## tetragonal Ba<sub>2</sub>InO<sub>3</sub>Br (P4/nmm), -2% (001) biaxial strain
GW (G0W0 from HSE06) results
calculated lowest direct band-gap energy E<sub>dir</sub>: 4.587 eV